Simulation summary

formula	system	theory	remark	QCC C_Q for Zn-67 [MHz]	EFG tensor asymmetry
gallium zinc oxide (amorphous, 1 Ga per 5 Zn)	Zn atom (neighbours O at 1.90, 1.97 and 2.06 Å; H at 1.63 Å; nearest metal Zn at 2.83 Å; 1.63 Å from the defect) at an O vacancy holding one H (charge +1; as H on metal; the missing O was bonded to 1 Ga and 2 Zn; nearest metals Zn at 1.7 Å, Zn at 1.9 Å, Ga at 2.4 Å, Zn at 2.8 Å and Zn at 2.8 Å)	r²SCAN	such values missed their lab check; a learned potential made the glass	23.6	0.16